Computed values

Formula  Symmetry  Case  Theory  Remark  Result
InTe  Fm-3m  As substituting for In, 6.25% As  DFT (PBEsol)  -  density of states within about 0.4 eV of the Fermi level 0.432 states/eV per atom
HfSe2  #166  free-standing 2D crystal, 1-layer  HSE06+D3  -  mean distance to the nearest neighbour 2.663 Å; height between the outermost atoms 3.114 Å; lattice constant a 3.743 Å
CuSTl  #129  free-standing 2D crystal, 1-layer  MVS  -  electron affinity 2.50 eV
CrN3TiZr(110) slab  #107  slab thickness = 8.7 Å  DFT (PBEsol)  -  surface energy 1.25 J/m²
Ca2Ir3Si  #166  neutral missing Ca atom (v_Ca), 24-atom supercell, elemental reference states  optB86b-vdW  doubtful: it includes the strain energy of another functional's geometry  defect formation energy 3.24 eV
BrCl3PdTl2  #38  -  HSE06 hybrid DFT  doubtful  calculated widest gap near the Fermi level 1.968 eV
Ag2Ca3Zn  #123  -  HSE06 hybrid DFT  doubtful: it includes the strain energy of another functional's geometry  energy of formation -0.22 eV per atom
Co5InAl4  P4/mmm  (110) surface, 8.0 Å film  rVV10  -  work function 4.92 eV